DFT results

| compound | case | method | remark | harmonic normal-mode frequency [cm⁻¹] |
|---|---|---|---|---|
| H-terminated Si(100)-(2×1) (one H per dimer atom) | loss peak (mostly the Si-H stretch of SiH bonded to three Si) in the infrared difference spectrum (after less before, reacting groups only, field normal to the surface, 20 cm-1 line width) of the step Si-H* + Si(nPr)(OMe)3 → Si-Si(nPr)(OMe)2* + MeOH, cell covering 1.2 square nanometres | r2SCAN+rVV10 | the product may have lower forms | 2156 |
| OH-terminated α-cristobalite SiO2(101) with 4.9 single Si-OH groups per nm² | band of the antisymmetric N-C stretch of CH3 bonded to N (mixed with the rock of CH3 bonded to N; skeletal bend at Si bonded to two C, N and O; one mode per cell) at the reacting site after the step O-H* + SiMe2(NMe2)2 → O-SiMe2(NMe2)* + HNMe2, cell covering 1.6 square nanometres | GGA-PBEsol | such values missed their lab check in r2SCAN+rVV10; the product may have lower forms | 1137 |